{"compound": "NbIrIn", "space_group": "No. 189", "system": "(10-10) surface plane, 6.7 Å thick layer", "method": "PBEsol+DMFT", "largest lasting moment of a d shell in the paramagnet [μB]": 0.370, "largest instantaneous moment of a d shell [μB]": 1.846, "mass enhancement of the quasiparticles": 1.166}
{"compound": "Ti4AlSiN2", "space_group": "No. 187", "system": "neutral N-on-Si antisite defect, simulation box of 32 atoms", "method": "r2SCAN+D3(BJ)-ATM", "density of states within about 0.4 eV of the Fermi level [states/eV per atom]": 0.414}
{"compound": "TiRuRhZn", "space_group": "No. 216", "system": "(110) surface plane, 6.4 Å thick layer", "method": "GGA-PBEsol", "work function [eV]": 4.72}
{"compound": "CdAl4As4Se", "space_group": "No. 160", "system": "(11-20) surface plane, 6.1 Å thick layer", "method": "N12-SX", "ionization energy [eV]": 5.63}